DFT results

- KCuBi2O2Se2 (P-4m2): MACE-MPA-0 (machine-learned potential) lowest optical phonon at the zone centre (negative if imaginary) -119.0 cm⁻¹
- Hf4N4W (I4/m), +3.6% equibiaxial strain in (100), other strain components zero: LDA density of states within about 0.2 eV of the Fermi level 0.224 states/eV per atom
- KInSe2 (R-3m): r2SCAN bulk modulus 41 GPa
- PdPt3Al8 (Pm-3m): SevenNet-l3i5 (machine-learned potential) (remark: without LO-TO splitting) highest zone-center phonon 262 cm-1
- Ti3Nb2V2 (C2/m): PBEsol density of states within about 0.2 eV of the Fermi level 1.532 states/eV per atom, shear modulus (Hill average) 30.05 GPa, Young's modulus (Hill average) 84.45 GPa, Poisson's ratio (Hill average) 0.405, longitudinal speed of sound in a polycrystal 5.386 km/s, transverse speed of sound in a polycrystal 2.151 km/s
- Al4CO4 (Cmc21), +1.5% uniaxial strain along [001], other dimensions held: r2SCAN mean distance to the nearest neighbour 1.805 Å, shortest distance from C to its first shell of neighbours 1.908 Å, longest distance from C to its first shell of neighbours 1.964 Å
- SnBr2I2 (C2/c): rev-vdW-DF2 volume 40.2 Å³/atom
- SrCu2O3 (Pmmn), -1% uniaxial strain along [001]: BLYP volume 14.3 Å³/atom